Calculations on rhombohedral SiTiN2 (No. 166) with GGA-PBE yield a lattice parameter along the a axis of 2.780 Å and a cell length c of 15.56 Å.
Calculations on the point defect Bi_Sb in trigonal Ge2SbGaTe5 (No. 156) (1 in 4) with rev-vdW-DF2 yield a lattice parameter along the a axis of 4.210 Å, a cell length c of 16.77 Å, an average bond length at the dopant site (6 nearest neighbors) of 3.145 Å and a ΔV/V (per-atom volumes) of 0.733 %.